{"compound": "the gas-phase insertion TaI5 + SiH2 → Ta(SiH2I)I4", "method": "ωB97X-D3(BJ)", "remark": "the bond is only partly broken in the product", "r_Ta–I (broken bond, product geometry) [angstrom]": 2.98, "Mayer bond order (MBO) of the cleaved Ta–I bond in the product": 0.51, "Ta-Si distance in the product (new bond) [angstrom]": 2.56, "Ta-Si Mayer BO (bond formed, product)": 0.88, "Si-I distance in the product (new bond) [angstrom]": 2.47, "Si-I Mayer BO (bond formed, product)": 0.93}
{"compound": "gaseous TaI4", "method": "PBE0-D3(BJ)", "center-to-ligand Ta-I distance [angstrom]": 2.612, "IAO partial charge of the central Ta atom [e]": 0.71, "q(Ta) from Bader analysis, central atom [e]": 1.71}
{"compound": "gas-phase formation of TaHI4 and SiHCl2I from TaI5 and SiH2Cl2 via ligand exchange", "method": "ωB97X-D3(BJ)", "length of the reacting Ta–I bond in the first reactant [angstrom]": 2.61, "Mayer bond index for the Ta-I bond that reacts in the first reactant": 1.26, "Hirshfeld charge of Ta in the first reactant [e]": 0.34, "bond distance d(Si–H) (reactant 2, reacting bond) [angstrom]": 1.47, "Mayer bond order of the reacting Si-H bond in the second reactant": 0.94, "Hirshfeld charge at the Si center of the second reactant [e]": 0.35}
{"compound": "saddle point for the gas-phase TaI5 + SiH2Cl2 → Ta(SiHCl2)I4 + HI silylation reaction", "system": "on the singlet potential energy surface", "method": "ωB97X-D3(BJ)", "Ta···I separation in the bond undergoing cleavage [angstrom]": 3.47, "Mayer bond order of the scissile tantalum–iodine bond": 0.36, "H···Si separation in the bond undergoing cleavage [angstrom]": 1.93, "Mayer bond order of the scissile hydrogen–silicon bond": 0.14, "distance between the Ta and Si atoms of the bond being made [angstrom]": 2.65, "Mayer bond order (MBO) of the Ta–Si bond being formed": 0.76}